[DD-PBE0 on HSE06 geometries] wurtzite AlN (P63mc), boron substitutional on aluminum complexed with a zirconium substitutional on aluminum (B(Al)–Zr(Al)), charge -1, spin 1, about Cs symmetry, nucleus: Al with 4 N at 1.87 to 1.90 Å, 5.39 Å from the atom with the most spin, mean of 2 alike (remark: sensitive to the k-mesh): quadrupole coupling eQVzz/h of ²⁷Al = 2.09 MHz, net spin on the atom (in its Voronoi cell) = 0.009 electrons